Calculated properties

Crystal, Symmetry, Case, Functional, Result
ScNbN2, "P63/mmc, no. 194", -, DFT (r2SCAN), volumetric mass density 6.38 g/cc; energy above the convex hull of competing phases -110 meV atom⁻¹; E_coh 6.87 eV per atom
SrCaPt, "Pnma, no. 62", -, "r2SCAN, for the best-conducting or the mean polarisation", lowest plasmon energy for the most conductive or the average polarisation 8.65 eV
K2ZnTe2, "Ibam, no. 72", -, r2SCAN+rVV10, "phonon MFP at 50% of cumulative κL at 300 K from the Boltzmann transport equation with r2SCAN 18.4 nm; r2SCAN-BTE orientationally averaged lattice thermal conductivity at 300 K in the isotopically pure limit 1.12 W/m-K; fractional four-phonon contribution to the inverse lifetime of heat-carrying phonons at 300 K from Boltzmann transport theory at the r2SCAN level 10 %; max. principal κL (300 K, BTE, r2SCAN) 1.62 W/m-K"
RbKSn2O3, "R-3m, no. 166", -, hybrid DFT (HSE06), magnetization M 0.00 μB per atom
Be3WN4, "P63mc, no. 186", -, DD-r2SCANH with spin-orbit coupling, calculated band gap 4.74 eV
RaV2N4, "I4/mmm, no. 139", temperature: 300, DFT (r2SCAN), fractional four-phonon contribution to the inverse lifetime of heat-carrying phonons at 300 K from Boltzmann transport theory at the r2SCAN level 12 %; phonon MFP at 50% of cumulative κL at 300 K from the Boltzmann transport equation with r2SCAN 5.0 nm
CdIn2Te3Se, "P1, no. 1", -, r2SCAN+rVV10, enthalpy of formation -0.53 eV per atom
LiNbOF4, C2, -, DFT (r2SCAN), enthalpy of formation -3.27 eV per atom
wurtzite GeSi, P63mc, -, hybrid DFT (HSE06), calculated minimum direct band gap 1.12 eV
K4BeP2, "R-3m, no. 166", -, "a calculation of effective masses (r2SCAN on HSE06's structure, without spin-orbit coupling)", r²SCAN mean hole effective mass mh* 4.90 mₑ; electron density-of-states effective mass 0.33 mₑ; electron effective mass in the lightest direction 0.33 mₑ; effective electron mass mn* in the direction of largest mass 0.36 mₑ; energy separation to the next conduction band at the CBM 1.96 eV; hole density-of-states effective mass 15.50 mₑ
K2LiBF6, Fm-3m, -, "r2SCAN, of the electrons alone, at long wavelengths", refr. index 1.466; birefringence 0.000
ordered Na1.75Li0.25O, "R3m, no. 160", -, DFT (r2SCAN), calculated minimum direct band gap 2.66 eV